Calculated properties

An In atom (bonded to 5 O; 3.88 Å from the defect) at an O vacancy (charge 0; the missing O was bonded to 1 In and 3 Zn; nearest metals Zn at 1.5 Å, Zn at 1.7 Å, Zn at 1.8 Å, In at 2.8 Å and In at 2.9 Å) in amorphous In-Zn-O with In:Zn = 1:2 was studied in r²SCAN (remark: not checked against measurements; a learned potential made the glass; with the core hole its sign may differ), where its In 1s binding energy shift without final-state effects, relative to the In average in the defect-free film equals 0.06 eV and its initial-state chemical shift of the In 1s XPS binding energy from the same atom's defect-free value equals 0.04 eV.

An In atom (bonded to 5 O; to 6 O without the defect; 2.25 Å from the defect) at an O vacancy with one H 2.5 Å away (charge -1; as H on metal; the missing O was bonded to 2 In and 1 Ga; the metals nearest to the vacant site are In at 1.4 Å, Ga at 1.6 Å, In at 2.2 Å, In at 3.2 Å and In at 3.5 Å) in a-In–Ga–Zn–O with cation ratio In:Ga:Zn = 10:1:1 was studied in r²SCAN (remark: not checked against measurements; a learned potential made the glass; metals trap two of the electrons, and in HSE06 such forms are almost never as stable as charge +1; without the cell's charged background, about 0.2 eV higher per unit of positive charge; with the core hole its sign may differ), where its In 1s binding energy shift without final-state effects, relative to the In average in the defect-free film equals 0.47 eV and its initial-state chemical shift of the In 1s XPS binding energy from the same atom's defect-free value equals 0.41 eV.

An In atom (bonded to 6 O; 3.94 Å from the defect) at interstitial H (charge -1; as a hydroxyl; nearest metals In at 2.3 Å, In at 2.4 Å, In at 2.7 Å, In at 2.9 Å and In at 2.9 Å) in amorphous In-Ga oxide (In:Ga = 3:1) was studied in r²SCAN (remark: not checked against measurements; a learned potential made the glass; metals trap two of the electrons, and in HSE06 such forms are almost never as stable as charge +1; without the cell's charged background, about 0.2 eV higher per unit of positive charge; with the core hole its sign may differ), where its In 1s binding energy shift without final-state effects, relative to the In average in the defect-free film equals -0.68 eV and its initial-state chemical shift of the In 1s XPS binding energy from the same atom's defect-free value equals 0.11 eV.

An In atom (bonded to 6 O; 3.52 Å from the defect) at interstitial H (charge +1; as a hydroxyl; nearest metals In at 2.6 Å, Ga at 2.6 Å, In at 2.7 Å, In at 2.8 Å and In at 3.5 Å) in amorphous In-Ga-O with In:Ga = 2:1 was studied in r²SCAN (remark: not checked against measurements; a learned potential made the glass; without the cell's charged background, about 0.2 eV higher per unit of positive charge; with the core hole its sign may differ), where its In 1s binding energy shift without final-state effects, relative to the In average in the defect-free film equals -0.22 eV and its initial-state chemical shift of the In 1s XPS binding energy from the same atom's defect-free value equals -0.02 eV.

An In atom (bonded to 6 O; 2.88 Å from the defect) at interstitial H (charge -1; as a hydroxyl; nearest metals Zn at 2.5 Å, Zn at 2.6 Å, In at 2.7 Å, In at 2.8 Å and In at 2.9 Å) in amorphous In-Zn-O with In:Zn = 2:1 was studied in r²SCAN (remark: not checked against measurements; a learned potential made the glass; metals trap two of the electrons, and in HSE06 such forms are almost never as stable as charge +1; includes a lasting rearrangement of the glass; without the cell's charged background, about 0.2 eV higher per unit of positive charge; with the core hole its sign may differ), where its In 1s binding energy shift without final-state effects, relative to the In average in the defect-free film equals -0.33 eV and its initial-state chemical shift of the In 1s XPS binding energy from the same atom's defect-free value equals -0.05 eV.